Simulation summary

Neutral antisite Rh on the Fe sublattice in FeRhNi<sub>6</sub> (P4/mmm) (32-atom host supercell) was studied in r2SCAN, where its electronic DOS in a window of about ±0.4 eV centered on the Fermi energy equals 0.989 states/eV per atom, its spin polarization near E<sub>F</sub> equals -66.53 %, its total magnetic moment per cell equals 33.23 Bohr magnetons and its maximum local spin moment equals 3.223 Bohr magnetons. Within PBEsol, a Pb-on-Na substitution (site 1 of 2) in Na<sub>2</sub>Li<sub>2</sub>NpO<sub>5</sub> (Cm) (sublattice concentration 1/8) is found to have a calculated largest spacing between adjacent energy levels near the Fermi level of 1.117 eV and a calculated energy separation between the highest filled and lowest empty states of 0.000 eV. Within optB88-vdW, neutral interstitial Pd in Ca<sub>2</sub>Pd<sub>9</sub>Sb<sub>4</sub> (P-3m1) (45-atom host supercell, chemical potentials taken from the elemental phases) (remark: doubtful: it includes the strain energy of another functional's geometry) is found to have an E<sub>form</sub> of -0.2 eV. Within HSE03, Ru<sub>3</sub>GaAl<sub>2</sub>(010) surface (Cmmm) (19.0 Å thick film) is found to have a workfunction of 4.9 eV. Within r²SCAN+D4, Cu substituting for Si (site 2 of 2) in kyanite (Al2SiO5) (P-1) (1 in 8) (remark: doubtful: the cell isn't fully relaxed) is found to have a ΔE<sub>sub</sub> of 10.3 eV. Within r²SCAN+D3(BJ), TaPt(110) surface (P4/nmm) (11.8 Å thick film) is found to have a workfunction of 4.8 eV. Neutral interstitial K in RbKMgH<sub>4</sub> (I4mm) (63-atom host supercell, chemical potentials taken from the elemental phases) was studied in LDA (remark: doubtful: it includes the strain energy of another functional's geometry), where its E<sub>form</sub> equals 2.0 eV. Neutral interstitial Rb in RbKSe<sub>5</sub> (Cm) (28-atom host supercell, chemical potentials taken from the elemental phases) was studied in r2SCAN, where its E<sub>form</sub> equals -0.4 eV. Sc3GaO (Cmcm) was studied in r²SCAN+D3(BJ)-ATM, where its atomic volume equals 16 Å^3/atom. Within HISS, the (010) surface of Cs2Se (Fdd2) (9.6 Å film) (remark: doubtful: it includes the strain energy of another functional's geometry) is found to have a surface energy γ of 0.1 J/m2. FeRhS<sub>4</sub>(010) surface (P2<sub>1</sub>/c) (11.0 Å thick film) was studied in PBEsol, where its magnetic moment equals 0.0 μ_B/atom. Within HSE06, HfNbIn(110) surface (I4mm) (22.6 Å thick film) is found to have a calculated bandgap of 0.0 eV. Within MS-PBEl, a two-dimensional crystal of SiTe (P-3m1) (1-layer) (remark: doubtful: it includes the strain energy of another functional's geometry) is found to have an E<sub>f</sub> of 0.1 eV atom⁻¹. GeSi<sub>5</sub>(010) surface (P2<sub>1</sub>/m) (d<sub>slab</sub> = 5.8 Å, hydrogen termination) was studied in mBEEF, where its IP equals 5.3 eV. Sc<sub>5</sub>Ru<sub>4</sub>Ga(101) surface (P4/mmm) (9.4 Å thick film) was studied in HISS, where its electronic DOS in a window of about ±0.2 eV centered on the Fermi energy equals 0.447 states/eV per atom. Within WC, ordered Cd<sub>0.25</sub>Hg<sub>0.75</sub>Te (Amm2) is found to have an atomic volume of 37 Å^3/atom.